gas-phase electron-impact dissociative ionization e + WF4Cl2 → WF3Cl2⁺ + F + 2e
functional: PBE0-D3(BJ)//ωB97X-D3(BJ)
remark: not checked against measurements
0 K thermochemical threshold energy: 13.02 eV

gas-phase dissociative ionization e⁻ + SiMe3(OH) → SiMe3⁺ + OH + 2 e⁻
functional: r2SCAN-D4//ωB97X-D3(BJ)
remark: not checked against measurements
0 K thermochemical threshold energy: 11.65 eV

gas-phase dissociative electron attachment e⁻ + Ta(NtBu)Cl → Ta(NtBu)⁻ + Cl
functional: r2SCAN-D4//ωB97X-D3(BJ)
remark: not checked against measurements
0 K thermochemical threshold energy: 4.20 eV

the gas-phase dissociative ionization e⁻ + Cu(O2CH) → Cu⁺ + O2CH + 2 e⁻
functional: PBE0-D3(BJ)//ωB97X-D3(BJ)
remark: not checked against measurements
0 K thermochemical threshold energy: 11.32 eV

process MgF(OH)(g) + e⁻ → Mg(OH)(g) + F⁺(g) + 2e⁻
functional: PBE0-D3(BJ)//ωB97X-D3(BJ)
remark: not checked against measurements
0 K thermochemical threshold energy: 23.21 eV

the gas-phase dissociative electron attachment e⁻ + SiCl2(NCO) → SiCl2⁻ + NCO
functional: r2SCAN-D4//ωB97X-D3(BJ)
remark: not checked against measurements
0 K thermochemical threshold energy: 2.02 eV

gas-phase dissociative ionization e⁻ + BH2(NEt2) → BH(NEt2)⁺ + H + 2 e⁻
functional: r2SCAN-D4//ωB97X-D3(BJ)
remark: not checked against measurements
0 K thermochemical threshold energy: 10.48 eV

SiCl3⁺ + O2CH + 2e⁻ channel in electron ionization of gas-phase SiCl3(O2CH)
functional: r2SCAN-D4//ωB97X-D3(BJ)
remark: not checked against measurements
0 K thermochemical threshold energy: 12.53 eV

gas-phase DEA reaction SnF2 + e⁻ → SnF⁻ + F
functional: PBE0-D3(BJ)//ωB97X-D3(BJ)
remark: not checked against measurements
0 K thermochemical threshold energy: 3.94 eV

the gas-phase ion-pair formation e⁻ + InH(OMe) → In(OMe)⁺ + H⁻ + e⁻
functional: ωB97M-V//ωB97X-D3(BJ)
remark: not checked against measurements
0 K thermochemical threshold energy: 8.38 eV

gas-phase electron-impact dissociative ionization e + SiCl2I → SiClI⁺ + Cl + 2e
functional: CCSD(T)//ωB97X-D3(BJ)
remark: not checked against measurements
0 K thermochemical threshold energy: 11.93 eV

gas-phase dissociative ionization e⁻ + Fe(CO)3(NMe3) → Fe(CO)3 + NMe3⁺ + 2 e⁻
functional: PBE0-D3(BJ)//ωB97X-D3(BJ)
remark: not checked against measurements
0 K thermochemical threshold energy: 8.93 eV

formation of the Nb(SH)2⁺/SH⁻ ion pair in electron collisions with free Nb(SH)3 molecules
functional: PBE0-D3(BJ)//ωB97X-D3(BJ)
remark: not checked against measurements; the neutral has a lower form
0 K thermochemical threshold energy: 8.64 eV

gas-phase dissociative ionization e⁻ + Zn(NEt2) → Zn + NEt2⁺ (rearranged) + 2 e⁻
functional: r2SCAN-D4//ωB97X-D3(BJ)
remark: not checked against measurements
0 K thermochemical threshold energy: 5.77 eV

gas-phase ion-pair formation e⁻ + GeMe3(NC4H8) → GeMe3⁻ + NC4H8⁺ (rearranged) + e⁻, ligand: pyrrolidino
functional: B2GP-PLYP-D3(BJ)//ωB97X-D3(BJ)
remark: not checked against measurements
0 K thermochemical threshold energy: 7.31 eV

gas-phase dissociative electron attachment e⁻ + InHMeCl → InMeCl⁻ + H
functional: ωB97M-V//ωB97X-D3(BJ)
remark: not checked against measurements
0 K thermochemical threshold energy: 0.82 eV

gas-phase dissociative electron attachment e⁻ + SH(OEt) → S(OEt)⁻ + H
functional: B2GP-PLYP-D3(BJ)//ωB97X-D3(BJ)
remark: not checked against measurements
0 K thermochemical threshold energy: 1.55 eV

gas-phase dissociative ionization e⁻ + SiMe(NHMe) → Si(NHMe)⁺ + CH3 + 2 e⁻
functional: ωB97M-V//ωB97X-D3(BJ)
remark: not checked against measurements
0 K thermochemical threshold energy: 9.63 eV

process RhClBr2(g) + e⁻ → RhBr2(g) + Cl⁺(g) + 2e⁻
functional: B2GP-PLYP-D3(BJ)//ωB97X-D3(BJ)
remark: not checked against measurements; a ground state's spin is unsure
0 K thermochemical threshold energy: 15.39 eV

gas-phase dissociative ionization e⁻ + Ru(cod)(CO)3 → Ru(CO)3 + cod⁺ + 2 e⁻, cod: 1,5-cyclooctadiene
functional: ωB97M-V//ωB97X-D3(BJ)
remark: not checked against measurements
0 K thermochemical threshold energy: 11.04 eV

gas-phase dissociative ionization e⁻ + IrCp(CO)(N2) → IrCp(CO) + N2⁺ + 2 e⁻
functional: PBE0-D3(BJ)//ωB97X-D3(BJ)
remark: not checked against measurements; a ground state's spin is unsure
0 K thermochemical threshold energy: 17.23 eV

gas-phase ion-pair formation e⁻ + SiMeBr2 → SiBr2⁻ + CH3⁺ + e⁻
functional: B2GP-PLYP-D3(BJ)//ωB97X-D3(BJ)
remark: not checked against measurements
0 K thermochemical threshold energy: 10.39 eV

gas-phase dissociative electron attachment e⁻ + AlF3(NHMe2) → AlF3⁻ + HNMe2
functional: CCSD(T)//ωB97X-D3(BJ)
remark: not checked against measurements
0 K thermochemical threshold energy: 1.02 eV

process WF3Cl(g) + e⁻ → WF2Cl(g) + F⁺(g) + 2e⁻
functional: B2GP-PLYP-D3(BJ)//ωB97X-D3(BJ)
remark: not checked against measurements; a ground state's spin is unsure
0 K thermochemical threshold energy: 22.55 eV